Computed values

crystal	symmetry	case	method	remark	smallest-magnitude principal value of the ¹³C hyperfine tensor [MHz]	middle principal component of the carbon-13 HFC tensor (ordered by magnitude) [MHz]	¹³C hyperfine tensor eigenvalue with the largest absolute value [MHz]	core-polarization correction to the ¹³C Fermi-contact hyperfine coupling [MHz]
3C-SiC	F-43m, #216	N_C–V_C, 3C polytype, charge 0, spin 1/2, about Cs symmetry, nucleus: C with 4 Si at 1.87 to 1.89 Å, 1.87 Å from the atom with the most spin, mean of 2 alike	DFT-HSE06	-	10.5	10.7	17.4	-1.84
cubic diamond (C)	-	Cl_C, charge 0, spin 3/2, about C2v symmetry, nucleus: C with 4 C at 1.52 to 1.55 Å, 2.29 Å from the atom with the most spin, mean of 4 alike	DFT-HSE06	the ground state is unsure	10.9	11.0	13.9	-0.58